Calculated properties

## Zn2AsBr (P2), -1.6% biaxial strain in the (001) plane
PBE+D3(BJ) results
strain energy: 2.812 meV per atom
average in-plane stress (tensile positive): -1.137 GPa

## rock-salt nickel oxide, +0.8% biaxial strain in the (110) plane
rigid-ion Morse (force field) results
remark: not the ground state
strain energy: 1.396 meV per atom
average in-plane stress (tensile positive): 3.007 GPa

## MoW (Amm2), +0.75% uniaxial strain along [010]
PET-OMat-S (machine-learned potential) results
strain energy: 0.982 meV per atom
tension-positive uniaxial stress: 2.702 GPa

## Ti3NiSi4 (Pm), +2% biaxial strain in the (001) plane
PET-MAD-S 1.6 (machine-learned potential) results
strain energy: 6.733 meV per atom
average in-plane stress (tensile positive): 3.420 GPa